Computed values

formula  symmetry  theory  mean atomic volume [A^3/atom]
In4AsP3  #215  GFN1-xTB (tight binding)  26.9